DFT-r2SCAN gives Y$_{2}$MgCu$_{2}$ (space group Immm) an average Bader volume per Y atom of 18.4 Å3, an average Bader volume per Mg atom of 10.8 Å3 and an average Bader volume per Cu atom of 29.7 Å3.
DFT-r2SCAN predicts that Hf$_{2}$FePtBi$_{2}$ (space group I$\bar{4}$2d) has a r2SCAN band gap without spin-orbit coupling of 0.33 eV.
DFT-r2SCAN predicts that Cu3Zn4Al (space group C2/m) has a color coordinate L* of 86, a color coordinate a* of -1, a CIELAB yellow-blue coordinate b* of -2 and a C* of 2.
DFT-r2SCAN predicts that Ni$_{3}$AuSi$_{6}$ (space group R$\bar{3}$m) has an interband imaginary permittivity ε″ at 0.5 eV of 17, an interband imaginary permittivity ε″ at 0.75 eV of 11, an interband imaginary permittivity ε″ at 1 eV of 15, an interband imaginary permittivity ε″ at 1.25 eV of 16, an interband imaginary permittivity ε″ at 1.5 eV of 18 and an interband imaginary permittivity ε″ at 2 eV of 20.
DFT-r2SCAN gives Fe$_{4}$Ga (space group I4/m) a Fe 3d orbital occupancy per atom of 6.8, a barycentre of the filled part of the Fe 3d band referenced to the Fermi energy of -2.63 eV, a Ga 4s orbital occupancy per atom of 1.3, a barycentre of the filled part of the Ga 4s band referenced to the Fermi energy of -7.78 eV, a Ga 4p orbital occupancy per atom of 2.9 and a barycentre of the filled part of the Ga 4p band referenced to the Fermi energy of -3.96 eV.
DFT-r2SCAN predicts that Sr$_{3}$CaO$_{4}$ (space group Cmmm) has an electron band mass of 0.57 m_e.
r2SCAN+rVV10 shifted to the HSE06 gap predicts that C$_{9}$H$_{10}$Cl$_{2}$N$_{2}$ (space group P$\bar{1}$) has a threshold energy for direct absorption of 1 per micrometer of 3.25 eV, a calculated absorption onset energy minus bandgap of 0.01 eV, a threshold energy for direct absorption of 10 per micrometer of 3.61 eV, an α$_{dir}$(589 nm) of 0.00 per μm and an ideal PCE at 0.5 μm absorber thickness (direct transitions only) of 2.5 %.
r2SCAN+rVV10 predicts that Tl$_{4}$GeS$_{4}$ (space group Cc) has a Tl 6s orbital occupancy per atom of 1.8, a centroid of the occupied Tl 6s PDOS (E$_{VBM}$ = 0) of -4.21 eV, a Tl 6p orbital occupancy per atom of 1.0, a Ge 4s orbital occupancy per atom of 1.2, a centroid of the occupied Ge 4s PDOS (E$_{VBM}$ = 0) of -9.92 eV and a Ge 4p orbital occupancy per atom of 2.2.